Cu$_{3}$ZrO$_{5}$ (#4) was studied in r²SCAN, where its largest atom-resolved magnetic moment equals 0.58 Bohr magnetons, its magnetization equals 0.00 T and its magnetic energy difference ΔE = E$_{other}$ − E$_{FM}$ (lowest-energy other order) equals -62 meV per magnetic atom.

Nb$_{4}$SiC$_{3}$ MAX phase was studied in r²SCAN, where its B$_{0}$ equals 253 GPa.

Co2Au2O5 (Cm) was studied in r2SCAN+U, where its average volume per atom equals 11.1 Å³ per atom.

Within r2SCAN+U, NiAu$_{2}$ZrO$_{4}$ (#123) is found to have a density ρ of 10.09 g/cm^3, an energy above the convex hull of competing phases of 342 meV per atom and a N(E$_{F}$) of 0.06 per eV per atom.